Within PBEsol, a Ga<sub>Ge</sub> center in Hf<sub>3</sub>Ge (P1) (substitution level 1/8) is found to have a DOS near E<sub>F</sub> (about ±0.4 eV) of 0.888 states/eV per atom.

Within HLE17, Ru<sub>2</sub>WNbO<sub>8</sub> (Pmmm) is found to have a DOS near E<sub>F</sub> (about ±0.4 eV) of 0.606 states/eV per atom.